First-principles data

rev-vdW-DF2 gives the reaction hfac* + H2O* → Hhfac* + OH* on Rh(211) (Hhfac: hexafluoroacetylacetone (enol), hfac: hexafluoroacetylacetonate) (remark: this method missed its lab check) a transition-state energy relative to the separately adsorbed reactants of 0.41 eV.

r²SCAN+rVV10//rev-vdW-DF2 gives the reaction Ru(C2H5)Cp(CO)2* + O* → Ru(C2H4)Cp(CO)2* + OH* on Ru(0001) precovered with 7.5 O per nm² (A = 1.59 nm²) (remark: the same calculation in rev-vdW-DF2 missed its lab check on clean surfaces' barriers; an adsorbed state may be short-lived) a transition-state energy relative to the separately adsorbed reactants of 1.62 eV.

optB88-vdW//rev-vdW-DF2 predicts that the reaction MoF2* + H* → MoF* + HF* on Mo(321) (remark: the same calculation in rev-vdW-DF2 missed its lab check; the path may rise further; only an estimate, as no saddle converged) has a transition-state energy relative to the separately adsorbed reactants of 2.09 eV.

optB88-vdW//rev-vdW-DF2 gives the AlH(CH₃)₂* + RhCl₃* → AlH(CH₃)₂Cl* + RhCl₂* step on the (110) surface of RhAl with mixed Al/Rh termination (remark: the same calculation in rev-vdW-DF2 missed its lab check; a bond is so stretched that an adsorbate may be little more than its pieces; the saddle is only one stage's, and another may be higher; DFT didn't follow the whole path) a transition-state energy relative to the separately adsorbed reactants of 0.10 eV.